Task: estimate the r²SCAN result for an ordered alloy formed by replacing 1 out of every 16 Ru atoms with S in elemental ruthenium (space group No. 194) (neutral Ru15S cell of symmetry Pm, in tension along [0001], other stresses relaxed) (remark: the cell distorts with no load, and only one orientation of that was followed).
Answer: volume change (at 10% tensile strain) 5.3 % and volume change (at 12.5% tensile strain) 5.5 %